Simulation summary

r²SCAN+rVV10 run on aminated monoclinic HfO2(001) surface with 3.8 NH2 and 3.8 OH groups per nm² (all in bridging sites), reaction Ru(tmm)(CO)3 → Ru(tmm)(CO)2* + CO (Ru(tmm)(CO)3 = tricarbonyl(trimethylenemethane)ruthenium), cell footprint 1.06 nm² (remark: this method missed its lab check on barriers; a lower path may exist; a lower, reacted state exists; the slab has a lower form) finished: activation barrier (from the adsorbed state) = 1.66 eV
r²SCAN+rVV10 run on W(110)-(2×1)-O (0.5 ML, threefold hollow sites), reaction Hf(NMe2)4 → Hf(NMe2)3* + NMe2* (Hf(NMe2)4 = tetrakis(dimethylamido)hafnium) at a full inhibitor layer of aniline (bound by aniline → C6H6N* + ½ H2; 3.5 per nm²), cell footprint 1.70 nm² (remark: not checked against measurements; from a constrained structure, not a true saddle; the inhibitors move aside, over an unknown barrier) finished: transition-state energy (relative to the separated reactants) = 1.56 eV, activation barrier (from the adsorbed state) = 2.22 eV
transition-state theory on optB88-vdW//r²SCAN+rVV10 run on Ru(0001)-(1×1)-H with H in fcc sites, reaction Hf(MeCp)2Me(OMe) → Hf(MeCp)2(OMe)* + Me* (Hf(MeCp)2Me(OMe) = methoxo(methyl)bis(methylcyclopentadienyl)hafnium), supercell area 1.01 nm², p_gas = 10 Pa (remark: r2SCAN+rVV10 missed its lab check on sticking probabilities; another reaction may be faster; crowded by its periodic images; from a constrained structure, not a true saddle; with estimated vibrations) finished: log10 of the rate constant of the reaction from the adsorbed state in s⁻¹ (250 °C) = 4.6
rev-vdW-DF2//r²SCAN+rVV10 run on clean TiN(100), reaction Ru(tmm)(CO)3 → Ru(tmm)(CO)2* + CO* (Ru(tmm)(CO)3 = tricarbonyl(trimethylenemethane)ruthenium) at a full inhibitor layer of iodoethane (bound by EtI → C2H5* + I*; 1.7 per nm²), less one molecule per cell,, cell footprint 1.78 nm² (remark: not checked against measurements; an unconfirmed saddle; its electronic state is in doubt) finished: transition-state energy (relative to the separated reactants) = -0.17 eV, activation barrier (from the adsorbed state) = 0.71 eV, shift of the transition-state energy by the inhibitor (inhibited less uninhibited surface, each at its best site) = 0.13 eV
transition-state theory on ωB97M-V//r²SCAN+rVV10 run on amorphous SiO2 with 4.1 OH/nm², H2 adsorbed on a full inhibitor layer of CF3COOH (bound by CF3COOH + OH* → C2O2F3* + H2O; 3.4 per nm²), supercell area 1.45 nm², p_gas = 10 Pa (remark: r2SCAN+rVV10 missed its lab check on layers' densities and losses; one patch of a glass that a learned potential made; the slab has a lower form) finished: log10 of the equilibrium fractional coverage by the intact molecule, ignoring reactions (250 °C) = -7.2
rev-vdW-DF2//r²SCAN+rVV10 run on clean (111) facet of Cu, full inhibitor layer of CF3C2H4SH (bound by CF3C2H4SH → C3H4SF3* + ½ H2), 1.48 nm² slab cell, inhibitor loading 6.1 molecules/nm² (remark: r2SCAN+rVV10 missed its lab check on layers' densities and losses) finished: mean reaction energy per molecule = -1.08 eV
transition-state theory on HSE06-D3(BJ)//r²SCAN+rVV10 run on Si0.5Ge0.5(100), with OH on each dimer's Si and H on its Ge, on alternate sides of the row, reaction MoO2Cl2 → MoOCl2(H)* + O* (in which the surface's Si-Ge bond parts, with what it took from the surface in brackets, with further changes of bonds), 1.22 nm² cell, gas at 10 Pa (remark: r2SCAN+rVV10 missed its lab check on sticking probabilities; a lower, reacted state exists; one random arrangement of the alloy; other bonds change too; the product can fall back, so it assumes a further step that takes 1 s; with estimated vibrations) finished: log10 of the net rate per site in s⁻¹, ignoring competing reactions (150 °C) = -2.4, log10 of the net rate per site in s⁻¹, ignoring competing reactions (250 °C) = -2.3, log10 of the net rate per site in s⁻¹, ignoring competing reactions (350 °C) = -2.1, log10 of the net rate per site in s⁻¹, ignoring competing reactions (450 °C) = -2.0